Calculated properties

RPBE//rev-vdW-DF2 gives the COH adsorbate on the Al/Ru-terminated RuAl(110) facet (remark: the same calculation in rev-vdW-DF2 missed its lab check) a formation energy (against CH4(g), H2O(g) and H2(g)) of 1.48 eV.
rev-vdW-DF2 gives HCl adsorbed on Ni-terminated δ-Ni2Si(100) (axes b < a < c) precovered with 5.7 Cl per nm² (supercell area of 1.05 nm²) (remark: this method missed its lab check on clean surfaces; an adsorbed state may be short-lived) an adsorption energy (negative if bound) of -0.75 eV.
r2SCAN meta-GGA predicts that interstitial H next to interstitial H in zinc-blende ZnSe in F-43m (charge 0, D2d symmetry, local vibrational mode: the 3rd highest of 3, mainly a rattling of the whole H2 molecule) has an isotope shift of the harmonic wavenumber (D in place of H at both of the defect's H) of -171.8 cm-1 and a harmonic H/D wavenumber ratio (D in place of H at both of the defect's H) of 1.401.
r2SCAN+rVV10 predicts that the band of the O-H stretch of OH bonded to two Al (2 modes per cell) at the reacting site after the step O-H* + O-SiMe2(NMe2)* → (O)2SiMe2* + HNMe2 (earlier: SiMe2(NMe2)2 binds at O-H and loses NMe2 as HNMe2) on hydroxyl-terminated α-Al2O3(0001) (15.3 μ-OH/nm²) (1.4 nm² surface cell) (remark: such values missed their lab check in r2SCAN+rVV10; the product may have lower forms) has a harmonic wavenumber (intensity-weighted mean) of 3859 cm-1, an anharmonic wavenumber (Morse estimate) of 3672 cm-1 and a harmonic wavenumber with D in place of H of 2810 cm-1.